Computed values

GGA-PBEsol run on Zr₃SSeTe₄ (P3m1) finished: density of states within about 0.2 eV of the Fermi level = 0.210 states/eV per atom
TM run on Ag₃Au₂ (Immm) finished: density of states within about 0.2 eV of the Fermi level = 0.255 states/eV per atom
HSE run on AlCuRu (Cmcm) finished: density of states within about 0.2 eV of the Fermi level = 0.391 states/eV per atom, shear modulus (Hill average) = 61.05 GPa, Young's modulus (Hill average) = 164.1 GPa, Poisson's ratio (Hill average) = 0.344, longitudinal speed of sound in a polycrystal = 5.641 km/s, transverse speed of sound in a polycrystal = 2.748 km/s
r2SCAN+rVV10 run on Ni2RhAl (P4/mmm), on the lattice of Pt2RhAl finished: density of states within about 0.2 eV of the Fermi level = 0.846 states/eV per atom, mean Fermi velocity = 3.020 10⁵ m/s, spin polarisation near the Fermi level = -49.66 %, largest spin moment on one atom = 0.684 μB
SOGGA run on AlCu (P6/mmm) finished: density of states within about 0.2 eV of the Fermi level = 0.284 states/eV per atom
LDA run on Zr₂ScZn (P4mm) finished: density of states within about 0.2 eV of the Fermi level = 1.028 states/eV per atom, mean Fermi velocity = 2.074 10⁵ m/s
HSEsol run on osbornite (TiN) finished: density of states within about 0.2 eV of the Fermi level = 0.327 states/eV per atom, mean Fermi velocity = 9.143 10⁵ m/s
r2SCAN+SOC run on SnFeMnV (F4̄3m), fixed TaMnFeSn cell (remark: doubtful) finished: density of states within about 0.2 eV of the Fermi level = 0.856 states/eV per atom, largest spin moment on one atom = 3.338 μB, largest orbital moment on one atom, in size = 0.070 μB
LDA run on Sn₂TiSe₆ (C2/m), -3.6% uniaxial strain parallel to [010] finished: density of states within about 0.2 eV of the Fermi level = 0.288 states/eV per atom, energy relative to the unstrained cell = 6.716 meV/atom, uniaxial stress, positive in tension = -2.743 GPa
GGA-PBEsol run on BaPtAlSn2 (Imm2), on the lattice of BaPtInSn2 finished: density of states within about 0.2 eV of the Fermi level = 0.399 states/eV per atom
HSE run on VMo₂Si₃ (Amm2) finished: density of states within about 0.2 eV of the Fermi level = 0.360 states/eV per atom
HSE run on Mo₆Ta₂Zr (P3̄1m) finished: density of states within about 0.2 eV of the Fermi level = 0.526 states/eV per atom